First-principles data

At the DFT-r2SCAN level, Mg2Rh3Ir3B4 (space group Pm) shows an average volume of magnesium atoms by Bader partitioning of 6.0 Å3, an average volume of rhodium atoms by Bader partitioning of 17.4 Å3, an average volume of iridium atoms by Bader partitioning of 19.6 Å3 and an average volume of boron atoms by Bader partitioning of 6.9 Å3. According to DFT-r2SCAN, Sr3Pd2In9 (space group Immm) has a lightness (L*) of 81, a CIELAB a* of 2, a b* coordinate in CIELAB colour space of 1 and a chroma C* of 2. At the DFT-r2SCAN level, Y2CoGa intermetallic (space group Amm2, No. 38) shows an unscreened Drude ħω_p of 2.81 eV, a smallest eigenvalue of the unscreened plasma frequency tensor of 2.15 eV, a lowest plasmon frequency of 13.57 eV, a LSPR quality factor −ε′/ε″ (λ = 633 nm) of 0.26, a solar absorptance of an opaque sample of 44 % and a luminous transmittance T_lum for a 10 nm thin film of 30 %. At the DFT-r2SCAN level, NaPO3 (space group P-1, No. 2) shows a B/G of 1.76, a longitudinal elastic wave velocity (vl) of 5.65 km s⁻¹, a sound velocity vT (shear mode) of 3.21 km s⁻¹, a mean sound velocity vm of 3.57 km s⁻¹, a Debye temperature (ΘD) of 457 K and a minimum lattice thermal conductivity of 1.2 W/mK. According to DFT-r2SCAN, La2CoNiSn4 (space group Amm2) has a D(EF) with spin-orbit interaction of 0.32 per eV per atom. According to DFT-r2SCAN, Ti3Zn2 intermetallic (space group I4/mmm, No. 139) has a total magnetic moment per atom of 0.13 μ_B/atom. According to DFT-r2SCAN, Y4GeAs2S (space group P2/m, No. 10) has a density of states at the Fermi energy of 0.12 per eV per atom. According to DFT-r2SCAN, Cr2FeN (chromium iron nitride) (space group Cmcm, No. 63) has an average Cr Bader charge of 0.83 e, an average Fe Bader charge of -0.13 e and an average N Bader charge of -1.53 e. According to DFT-r2SCAN, Y2Ti2Si2C (space group I4/mmm, No. 139) has an average volume of yttrium atoms by Bader partitioning of 16.6 Å3, an average volume of titanium atoms by Bader partitioning of 10.1 Å3, an average volume of silicon atoms by Bader partitioning of 30.8 Å3 and an average volume of carbon atoms by Bader partitioning of 13.6 Å3. According to r2SCAN shifted to the HSE06 gap, Ca2Ru2O7 (calcium ruthenium oxide) (space group Ima2, No. 46) has a refractive index along the a axis at 589 nm of 3.58, a refractive index at 589 nm for light polarized along b of 3.26 and a refractive index for 589 nm light polarised parallel to the c-axis of 3.46. At the DFT-r2SCAN level, MgAu2Zn4 intermetallic (space group P4_2/mnm, No. 136) shows a nearest-neighbour spacing d(Zn–Zn) of 2.58 angstrom, a nearest-neighbour Au–Zn distance of 2.62 angstrom and a nearest-neighbour Mg–Au distance of 2.82 angstrom. At the DFT-r2SCAN level, the 155Gd Mössbauer spectrum of LiBaGdS3 (space group Cmcm) shows a δ(Gd) relative to the SmPd3 source of 0.50 mm/s, a Gd Mössbauer quadrupole coupling constant e²qQ of 1.75 mm/s, a Vzz at the Gd nucleus of 3.97 ×10²¹ V/m² and a Gd-site field-gradient asymmetry parameter of 0.53. According to r2SCAN+rVV10, C20H19Br (space group Pc, No. 7) has a formation energy from the elements of -0.01 eV per atom. According to DFT-r2SCAN, γ-ZrH (space group P42/mmc) has a real part of the dielectric constant at a wavelength of 633 nm of 3.3 and an ε2 at 633 nm of 15. At the DFT-r2SCAN level, TmNiGe3 (thulium nickel germanide) (space group Cmmm, No. 65) shows an interband imaginary permittivity ε″ at 0.5 eV of 31, an interband imaginary permittivity ε″ at 0.75 eV of 27, an interband imaginary permittivity ε″ at 1 eV of 22, an interband imaginary permittivity ε″ at 1.25 eV of 26, an interband imaginary permittivity ε″ at 1.5 eV of 25 and an interband imaginary permittivity ε″ at 2 eV of 21. At the r2SCAN+U level, MnP3O9 (space group P-1, No. 2) shows an effective mass of electrons of 13.00 m₀.